First-principles data

r²SCAN on HSE06 geometries gives a Li–S defect pair (Li_Zn–S_O) in zinc oxide (charge 0, spin 1/2, about Cs symmetry, nucleus: Zn with 3 O at 1.94 to 1.95 Å and 1 S at 2.28 Å, 2.28 Å from the atom with the most spin, mean of 2 alike) (remark: this charge is never the stable one; the isotropic part lacks core polarization) an isotropic part of the zinc-67 hyperfine coupling of -12.8 MHz and a b(⁶⁷Zn) (hyperfine convention A∥ = a + 2b) of -1.79 MHz.